Measurements on CrF3 (hexagonal, R-3c) find a formation enthalpy of -1159 kJ/mol (298 K).
Task: estimate the r2SCAN+U result for CrF3 (space group Fd-3m).
Answer: energy of formation -3.02 eV/atom

Task: estimate the r²SCAN result for SrAgIn3 (space group Cmcm).
Answer: absorption of a small sphere in water (400 to 700 nm) 15 μm²/μm³ and absorption of a small sphere in water (700 to 1350 nm) 6.1 μm²/μm³

Q: What does r2SCAN+rVV10 give for IrNb4Se10 (space group P-1)?
A: The electrons per atom (filled shells, Ir 5d) is 7.7, the band centre from the Fermi level (filled shells, Ir 5d) is -3.43 eV, the electrons per atom (filled shells, Nb 4d) is 4.0, the electrons per atom (filled shells, Se 4p) is 4.3 and the band centre from the Fermi level (filled shells, Se 4p) is -3.53 eV.

Task: estimate the r²SCAN result for LaHf2N3 (space group P-3m1).
Answer: states at the Fermi level 0.23 per eV per atom

Q: What does r²SCAN give for Sc4AgInAl2 (space group R-3m)?
A: The states at the Fermi level is 0.74 per eV per atom.

Q: What does r²SCAN give for La3ScAs5 (space group P63/mcm)?
A: The states at the Fermi level per eV per atom of its element (La 5d) is 0.082, the states at the Fermi level per eV per atom of its element (La 4f) is 0.058, the states at the Fermi level per eV per atom of its element (Sc 3d) is 0.11, the states at the Fermi level per eV per atom of its element (As 4s) is 0.009 and the states at the Fermi level per eV per atom of its element (As 4p) is 0.34.

Task: estimate the r²SCAN result for CaLa2NbO6 (space group R-3).
Answer: hole mass (in the ab plane) 10 m_e and hole mass (along c) 1.8 m_e

Q: What does r²SCAN give for YHfRu2 (space group Fm-3m)?
A: The reflectance (450 nm) is 38 %, the reflectance (550 nm) is 47 %, the reflectance (633 nm) is 50 % and the reflectance (650 nm) is 51 %.